Calculated properties

Task: estimate the DFT (r2SCAN) result for Li5Be2Si2 (P-3m1, #164) (spin-orbit: if heavy).
Answer: ρ(300 K) for 8 nm × 8 nm wire (r2SCAN, SOC-corrected where applicable) 65.7 μΩ·cm

Q: What does DFT (r2SCAN) give for La4Zn2O (I4/mmm, #139)?
A: The ρ(300 K) for 8 nm × 8 nm wire (r2SCAN, SOC-corrected where applicable) is 82.5 μΩ·cm, the Drude relaxation time at room temperature (r2SCAN, with any spin-orbit correction) is 15.9 fs, the phonon-limited resistivity at 77 K from the Ziman formula (r2SCAN, including any spin-orbit correction) is 10.46 μΩ·cm, the plasma frequency ωp (r²SCAN, with any spin-orbit correction) is 2.42 eV, the phonon-limited TCR at room temperature (r2SCAN, including any SOC correction) is 0.349 % per K and the resistivity along the most resistive direction divided by that along the least resistive (r²SCAN, any spin-orbit correction included) is 1.12.

Q: What does DFT (r2SCAN) give for CuAl4 (I4/m, #87) (spin-orbit: if heavy)?
A: The ρ(300 K) for 8 nm × 8 nm wire (r2SCAN, SOC-corrected where applicable) is 12.7 μΩ·cm.

Task: estimate the DFT (r2SCAN) result for Sc2GaAl5 (Pmmm).
Answer: ρ(300 K) for 8 nm × 8 nm wire (r2SCAN, SOC-corrected where applicable) 25.2 μΩ·cm, Drude relaxation time at room temperature (r2SCAN, with any spin-orbit correction) 19.1 fs, Ziman resistivity ρe-ph at T = 77 K 0.66 μΩ·cm, plasma frequency ωp (r²SCAN, with any spin-orbit correction) 5.83 eV, phonon-limited TCR at room temperature (r2SCAN, including any SOC correction) 0.402 % per K and resistivity along the most resistive direction divided by that along the least resistive (r²SCAN, any spin-orbit correction included) 1.13

Q: What does DFT (r2SCAN) give for ScNbB4 (Immm, #71) (spin-orbit: if heavy)?
A: The ρ(300 K) for 8 nm × 8 nm wire (r2SCAN, SOC-corrected where applicable) is 30.1 μΩ·cm.

Q: What does DFT (r2SCAN) give for Ti3Mo4C7 (R-3m, #166) (spin-orbit: if heavy)?
A: The ρ(300 K) for 8 nm × 8 nm wire (r2SCAN, SOC-corrected where applicable) is 74.9 μΩ·cm.

Task: estimate the DFT (r2SCAN) result for Mg2Cu3Zn (R-3m, #166) (spin-orbit: if heavy).
Answer: ρ(300 K) for 8 nm × 8 nm wire (r2SCAN, SOC-corrected where applicable) 13.5 μΩ·cm

Q: What does DFT (r2SCAN) give for Ti2GeN (P63/mmc) (spin-orbit: if heavy)?
A: The ρ(300 K) for 8 nm × 8 nm wire (r2SCAN, SOC-corrected where applicable) is 22.8 μΩ·cm.

Task: estimate the DFT (r2SCAN) result for Ni2GaAl (Fm-3m, #225) (spin-orbit: if heavy).
Answer: ρ(300 K) for 8 nm × 8 nm wire (r2SCAN, SOC-corrected where applicable) 18.3 μΩ·cm

Q: What does DFT (r2SCAN) give for Sc2ZrAs2Se (Immm) (spin-orbit: if heavy)?
A: The ρ(300 K) for 8 nm × 8 nm wire (r2SCAN, SOC-corrected where applicable) is 37.2 μΩ·cm.

Q: What does DFT (r2SCAN) give for Ru4AlSi3 (R-3m, #166) (spin-orbit: if heavy)?
A: The ρ(300 K) for 8 nm × 8 nm wire (r2SCAN, SOC-corrected where applicable) is 23.7 μΩ·cm.

Q: What does DFT (r2SCAN) give for LiCo2Si (Fm-3m, #225) (spin-orbit: if heavy)?
A: The ρ(300 K) for 8 nm × 8 nm wire (r2SCAN, SOC-corrected where applicable) is 12.9 μΩ·cm.

Q: What does DFT (r2SCAN) give for Sc3N2S (P63/mmc, #194) (spin-orbit: if heavy)?
A: The ρ(300 K) for 8 nm × 8 nm wire (r2SCAN, SOC-corrected where applicable) is 22.7 μΩ·cm.

Task: estimate the DFT (r2SCAN) result for zirconium monogermanide (Cmcm, #63) (spin-orbit: if heavy).
Answer: ρ(300 K) for 8 nm × 8 nm wire (r2SCAN, SOC-corrected where applicable) 44.6 μΩ·cm

Q: What does DFT (r2SCAN) give for Zr6SiB11 (P-62m, #189) (spin-orbit: if heavy)?
A: The ρ(300 K) for 8 nm × 8 nm wire (r2SCAN, SOC-corrected where applicable) is 23.3 μΩ·cm.

Q: What does DFT (r2SCAN) give for ScCo2Si2 (I4/mmm) (spin-orbit: if heavy)?
A: The ρ(300 K) for 8 nm × 8 nm wire (r2SCAN, SOC-corrected where applicable) is 19.1 μΩ·cm.